{"formula": "Ba2PdTe4", "sg": "Immm", "xc": "PBEsol", "net spin moment [μB/atom]": 0.0}
{"formula": "Pb2BaCl6", "sg": "P-62m, No. 189", "xc": "vdW-DF-cx", "net spin moment [μB/atom]": 0.0}
{"formula": "NaCdP", "sg": "P63/mmc", "xc": "r²SCAN", "net spin moment [μB/atom]": 0.0}
{"formula": "CrTiP", "sg": "P-62m, No. 189", "xc": "r²SCAN", "net spin moment [μB/atom]": 0.1}
{"formula": "pyrite-type PdAs2", "xc": "r²SCAN", "net spin moment [μB/atom]": 0.0}
{"formula": "ZrYH6", "sg": "Pm-3, No. 200", "xc": "r²SCAN", "net spin moment [μB/atom]": 0.0}
{"formula": "KPCl6", "sg": "R-3, No. 148", "xc": "r2SCAN+rVV10", "net spin moment [μB/atom]": 0.0}
{"formula": "NbWHSe4", "sg": "P-6m2", "xc": "optB86b-vdW", "net spin moment [μB/atom]": 0.0}
{"formula": "AlRhNbLi", "sg": "F-43m, No. 216", "xc": "r²SCAN", "net spin moment [μB/atom]": 0.0}
{"formula": "A-type Y2O3", "xc": "HSE06", "net spin moment [μB/atom]": 0.0}
{"formula": "Ga2Mg2CaN4", "sg": "C2/m, No. 12", "xc": "r²SCAN", "net spin moment [μB/atom]": 0.0}
{"formula": "MgLaSiB3", "sg": "P4/mmm, No. 123", "xc": "r²SCAN", "net spin moment [μB/atom]": 0.0}
{"formula": "AlReMo2Si3B2", "sg": "Amm2, No. 38", "xc": "r²SCAN", "net spin moment [μB/atom]": 0.0}
{"formula": "LaPt3B", "sg": "P4mm", "xc": "r²SCAN", "net spin moment [μB/atom]": 0.0}
{"formula": "FeMo2B2", "sg": "P4/mbm, No. 127", "xc": "r²SCAN", "net spin moment [μB/atom]": 0.0}
{"formula": "BaB2O4", "sg": "C2, No. 5", "xc": "r2SCAN+rVV10", "net spin moment [μB/atom]": 0.0}
{"formula": "CaCo2PtO6", "sg": "Cmcm", "xc": "r²SCAN", "net spin moment [μB/atom]": 0.0}
{"formula": "half-Heusler RhHfSb", "sg": "F-43m, No. 216", "xc": "r²SCAN", "net spin moment [μB/atom]": 0.0}
{"formula": "Rh2MoB2", "sg": "P31, No. 144", "xc": "r²SCAN", "net spin moment [μB/atom]": 0.0}
{"formula": "NbTaS6", "sg": "Pm, No. 6", "xc": "rev-vdW-DF2", "net spin moment [μB/atom]": 0.0}
{"formula": "Pb2GaNa", "sg": "C2221, No. 20", "xc": "r2SCAN+rVV10", "net spin moment [μB/atom]": 0.0}
{"formula": "Ti3CO", "sg": "P3m1, No. 156", "xc": "r²SCAN", "net spin moment [μB/atom]": 0.0}
{"formula": "shandite-type SnInCo3S2", "xc": "r2SCAN+rVV10", "net spin moment [μB/atom]": 0.0}
{"formula": "Ag2NaKCl4", "sg": "Cmmm, No. 65", "xc": "r²SCAN", "net spin moment [μB/atom]": 0.0}
{"formula": "Sr2SiSe3S", "sg": "P21, No. 4", "xc": "r²SCAN", "net spin moment [μB/atom]": 0.0}
{"formula": "MgCsSb", "sg": "P-6m2, No. 187", "xc": "r2SCAN+rVV10", "net spin moment [μB/atom]": 0.0}
{"formula": "rock-salt SrS", "sg": "Fm-3m, No. 225", "xc": "HSE06+D3", "net spin moment [μB/atom]": 0.0}
{"formula": "LaNaTe2", "sg": "R-3m, No. 166", "xc": "HSE06", "net spin moment [μB/atom]": 0.0}
{"formula": "LaTc2Si2", "sg": "I4/mmm", "xc": "r²SCAN", "remark": "the magnetic order is undecided", "net spin moment [μB/atom]": 0.0}
{"formula": "Ba4PtBiP", "sg": "P4/mmm", "xc": "r²SCAN", "net spin moment [μB/atom]": 0.0}
{"formula": "Tl2Te2Br", "sg": "I4/mmm, No. 139", "xc": "r²SCAN", "net spin moment [μB/atom]": 0.0}
{"formula": "Bi3Ba2KO9", "sg": "P-3m1, No. 164", "xc": "HSE06", "net spin moment [μB/atom]": 0.0}